{"formula": "4H-silicon carbide", "sg": "P63mc", "case": "carbon monovacancy paired with vanadium at the silicon position, 4H polytype, charge 0, spin 1/2, on the hexagonal site of C and the hexagonal site of Si, about Cs symmetry, nucleus: Si with 3 C at 1.88 to 1.93 Å, 2.72 Å from the atom with the most spin", "xc": "PBEsol on HSE06 geometries", "remark": "the isotropic part lacks core polarization", "²⁹Si Fermi contact term [MHz]": 73.9, "b(²⁹Si) (A∥ = a + 2b) [MHz]": 6.76}